At the PBEsol + dilute-defect thermodynamics level, Al₂Ca (Fd3̄m) (Al-rich by 0.2 at.%) (remark: the same calculation in r2SCAN missed its lab check on diffusion in compounds; a lower path may exist) shows an effective activation energy at 300 °C of diffusion by the Ca interstitial, formation plus migration of 5.59 eV.